First-principles data

Ge2BiSbTe4Se (space group Cm)
functional: HSEsol
remark: doubtful: it includes the strain energy of another functional's geometry
mixing enthalpy with respect to Cm Ge2BiSbTe5 and Cm Ge2BiSbSe5: 1.800 meV atom⁻¹

Ge2BiSbTe2Se3 (space group Cm)
functional: r2SCAN
remark: doubtful: it includes the strain energy of another functional's geometry
mixing enthalpy with respect to Cm Ge2BiSbTe5 and Cm Ge2BiSbSe5: -1.329 meV atom⁻¹

Ge2BiSbTeSe4 (space group Cm)
functional: AM05
remark: doubtful: it includes the strain energy of another functional's geometry
mixing enthalpy with respect to Cm Ge2BiSbTe5 and Cm Ge2BiSbSe5: -1.231 meV atom⁻¹